## SrTi4O8 [R-3m]
r2SCAN meta-GGA results
DOS near EF (about ±0.4 eV): 0.575 states/eV per atom

## α-NaHg, (001) slab, film thickness 10.3 Å
DFT (PBEsol) results
workfunction: 2.8 eV

## MgLa2HfO6 [P21/c], S substituting for O (SO) (site 1 of 3), 1-in-24 replacement
HSE06 hybrid DFT results
unit-cell parameter a: 5.706 angstrom
unit cell dimension b: 5.865 angstrom
unit cell dimension c: 9.902 angstrom
average nearest-neighbor distance at the 2-coordinate dopant site: 2.360 angstrom
change in average atomic volume: 3.069 %

## Pd6CuZn2 [Fmmm], (100) surface, 6.0 Å film
HSE06 hybrid DFT results
DOS near EF (about ±0.2 eV): 0.235 states/eV per atom

## Mg2Hg2TeSe3 [Pm]
HSE12s results
remark: doubtful: it includes the strain energy of another functional's geometry
formation energy referenced to the Pmn21 phases of MgHgTe2 and MgHgSe2: 29.13 meV/atom

## ordered In0.25Al0.75P0.75As0.25 [Pm]
r2SCAN meta-GGA results
electron band mass: 0.40 m0

## Ti5Ru3 [P4/mmm], (110) slab, film thickness 4.3 Å
DFT (PBEsol) results
workfunction: 4.3 eV

## Ga2AlAsTe3 [Cm]
PET-OMat-S (machine-learned potential) results
bulk modulus: 33 GPa